Computed values

At the HISS level, a regular O atom (as a self-trapping site) near the interface of amorphous Al2O3 on amorphous InGaZn4O7 (3.0 Å into the amorphous Al2O3 from interface 1, at a site bonded to 2 Al, Fermi level at the VBM of amorphous InGaZn4O7) (remark: one site in one model; not checked against measurements) shows an E_form in charge state q = +1, referenced to the as-built neutral configuration of -0.45 eV and an E_form in charge state q = 0, referenced to the as-built neutral configuration of 0.00 eV.

At the HISS level, a regular O atom (as a self-trapping site) near the interface of SiO2 on Si3N4 (2.5 Å into the amorphous SiO2 from interface 1, at a site bonded to 2 Si, Fermi level at the VBM of amorphous Si3N4) (remark: one site in one model; not checked against measurements) shows an E_form in charge state q = 0, referenced to the as-built neutral configuration of 0.00 eV.